| compound | space group | system | functional | result |
|---|---|---|---|---|
| Hf2BiP | P63/mmc | - | DFT (r2SCAN) | intrinsic resistivity at 300 K 33 μΩ-cm |
| NaCl-type sodium hydride | - | carriers: holes | full matrix elements in PBEsol, on HSE06's bands | hole mobility μ_h (full matrix elements) 15 cm2/V·s |
| KVO₂F₂ | P2₁ | no spin | r2SCAN+rVV10 | mean atomic volume 15 Å3/atom |
| K2PtTe2 | Immm | - | r2SCAN+rVV10 | lowest optical phonon frequency 48 cm^-1; highest phonon frequency at Γ with the non-analytical term correction 187 cm^-1 |
| AlSiCN | P3m1 | - | PBEsol, at 300 K with vibrations | finite-temperature volume V at 300 K (DFT-PBEsol, vibrations included) 10.51 Å3/atom |
| Li₂WO₄·H₂O | P1 | - | DFT (r2SCAN) | mean atomic volume 12 Å3/atom |
| Ca₃SnS₄ | Pm3̄m | - | hybrid DFT (HSE06) | enthalpy of formation -1.8 eV/atom |
| Ta₂CSe₂ | P3̄m1 | - | DFT (r2SCAN) | enthalpy of formation -0.9 eV/atom |